Calculated properties

According to r2SCAN+U, RbKNpBr6 (P-31c) has a field gradient Vzz (Rb) of 0.91 ×10²¹ V/m², a field gradient's asymmetry (Rb) of 0.00, a quadrupole coupling size (Rb) of 2.95 MHz, a highest NQR line (Rb) of 1.47 MHz, a field gradient Vzz (K) of 0.72 ×10²¹ V/m² and a field gradient's asymmetry (K) of 0.00.

According to r2SCAN+U, ZnMnO3 (C2/m) has an electron mass (at 4° from [101]) of 1.8 m_e, an electron mass (along b) of 3.2 m_e and an electron mass (at 5° from [10−1]) of 3.7 m_e.

At the r2SCAN + spin-orbit coupling level, SnV4O12 (C2) shows a valence spin splitting of 0.00 meV and a conduction spin splitting of 17 meV.

At the r2SCAN+rVV10 level, CdGaICl4 (C2/m) shows a field gradient Vzz (Cd) of -9.28 ×10²¹ V/m², a field gradient's asymmetry (Cd) of 0.30, a field gradient Vzz (Ga) of -7.30 ×10²¹ V/m², a field gradient's asymmetry (Ga) of 0.15, a quadrupole coupling size (Ga) of 30.2 MHz and a highest NQR line (Ga) of 15.1 MHz.

At the DFT (r2SCAN) level, MoCrCo2 (P4/mmm) shows an absorption of a small sphere in water (400 to 700 nm) of 7.9 μm²/μm³ and an absorption of a small sphere in water (700 to 1350 nm) of 3.0 μm²/μm³.

At the DFT (r2SCAN) level, Ag2CdSiSe2S2 (C2) shows a bulk over shear modulus of 3.54, a longitudinal sound speed of 3.92 km/s, a transverse sound speed of 1.77 km/s, a mean sound speed of 2.00 km/s, a Debye temperature of 207 K and a minimum lattice thermal conductivity of 0.50 W/(m K).

At the r2SCAN+rVV10 level, Sr2InBi2 (Cmc21) shows an electrons per atom (filled shells, In 5s) of 1.4, a band centre from the Fermi level (filled shells, In 5s) of -5.62 eV, an electrons per atom (filled shells, In 5p) of 2.1, an electrons per atom (filled shells, Bi 6s) of 1.8, a band centre from the Fermi level (filled shells, Bi 6s) of -11.33 eV and an electrons per atom (filled shells, Bi 6p) of 4.2.

According to r2SCAN+rVV10 shifted to the HSE06 gap, C15H18O5S2 (Cc) has an onset of direct absorption at 1 per μm of 4.91 eV, a calculated onset above band gap of 0.03 eV, an onset of direct absorption at 10 per μm of 5.26 eV, a direct absorption at 589 nm of 0.00 per μm and an efficiency of an ideal solar cell 0.5 μm thick by direct absorption of 0.0 %.

At the DFT (r2SCAN) level, VWRhPt (Pmmm) shows an interband ε2 (3 eV) of 23 and an interband ε2 (5 eV) of 11.

According to r2SCAN+rVV10, C10H6N6O3 (P-1) has an electron mass (at 3° from the normal to the ac plane) of 3.6 m_e and an electron mass (at 3° from a) of 7.3 m_e.

According to DFT (r2SCAN), CoIrSb2 (P-3m1) has a log moment slope with log volume of 15.9 and a hydrostatic bulk modulus of 119 GPa.

According to DFT (r2SCAN), dichromium carbide (P-3m1) has a reflectance (450 nm) of 56 %, a reflectance (550 nm) of 61 %, a reflectance (633 nm) of 59 % and a reflectance (650 nm) of 58 %.

At the r2SCAN+U level, Sr4Ti4O11 (Pmm2) shows a states at the Fermi level of 0.21 per eV per atom.

According to r2SCAN+rVV10, C7H5CuN3O2 (Pnma) has an electron mass (along b) of 3.9 m_e.

At the r2SCAN+rVV10 level, LaMg3Bi3 (R-3) shows a calculated band gap of 1.00 eV.

According to DFT (r2SCAN), Fe2RhGa (F-43m) has an absorption of a small sphere in water (400 to 700 nm) of 14 μm²/μm³ and an absorption of a small sphere in water (700 to 1350 nm) of 5.4 μm²/μm³.